Formula	Space group	System	Functional	Remark	Result
monoclinic hafnium(IV) oxide	-	Sn_Hf-F_O pair, charge 0, spin 1/2, on the O site with 3 Hf at a mean 2.08 Å, about C1 symmetry, nucleus: O with 3 Hf at 2.09 to 2.20 Å, 2.55 Å from the atom with the most spin	r2SCAN on HSE06 geometries	this charge is never the stable one	¹⁷O quadrupole coupling constant 0.91 MHz; net unpaired spin inside the atomic Voronoi polyhedron 0.071 electrons
monoclinic zirconium(IV) oxide	-	Si_Zr-Ge_Zr pair, charge +1, spin 1/2, about C1 symmetry, nucleus: O with 3 Zr at 2.12 to 2.25 Å and 1 O at 2.14 Å, with the most spin	r2SCAN on HSE06 geometries	-	¹⁷O quadrupole coupling constant -7.91 MHz; net unpaired spin inside the atomic Voronoi polyhedron 0.545 electrons
beta-gallium sesquioxide	-	Mg_Ga-Hf_Ga pair, charge +1, spin 1/2, on the Ga site with 6 O at a mean 2.00 Å and the Ga site with 6 O at a mean 2.00 Å, about C1 symmetry, nucleus: O with 2 Ga at 1.92 to 2.09 Å and 1 Mg at 2.12 Å, with the most spin	r2SCAN on HSE06 geometries	-	¹⁷O quadrupole coupling constant -10.9 MHz; net unpaired spin inside the atomic Voronoi polyhedron 0.725 electrons
rock-salt magnesium monoxide	-	V_Mg-N_O pair, charge -1, spin 1, about C2v symmetry, nucleus: O with 6 Mg at 2.09 to 2.11 Å, 3.01 Å from the atom with the most spin, mean of 2 alike	PBEsol on HSE06 geometries	the sign means little, as η is near 1	¹⁷O quadrupole coupling constant -0.35 MHz
sapphire (aluminum(III) oxide)	-	V_Al-Zn_Al pair, charge -1, spin 3/2, about C1 symmetry, nucleus: O with 3 Al at 1.82 to 2.01 Å and 1 Zn at 2.13 Å, 5.6 Å from the atom with the most spin	r2SCAN on HSE06 geometries	the ground state is unsure	¹⁷O quadrupole coupling constant 2.25 MHz; net unpaired spin inside the atomic Voronoi polyhedron 0.107 electrons
ordered Hf0.5Zr0.5O2	Pc	W_Hf-F_O pair, polar orthorhombic phase, Hf and Zr in alternate (001) planes, charge -1, spin 1, on the O site with 2 Hf and 1 Zr at a mean 2.11 Å, about C1 symmetry, nucleus: O with 1 W at 2.05 Å, 1 Hf at 2.11 Å and 2 Zr at 2.13 to 2.22 Å, 2.05 Å from the atom with the most spin	r2SCAN on HSE06 geometries	-	¹⁷O quadrupole coupling constant -1.67 MHz; net unpaired spin inside the atomic Voronoi polyhedron 0.065 electrons
zircon (ZrSiO4)	-	N_O-F_O pair, charge -1, spin 1/2, about Cs symmetry, nucleus: O with 1 Si at 1.61 Å and 2 Zr at 2.15 to 2.18 Å, 2.15 Å from the atom with the most spin	PBEsol on HSE06 geometries	this charge is never the stable one; the sign means little, as η is near 1	¹⁷O quadrupole coupling constant -2.53 MHz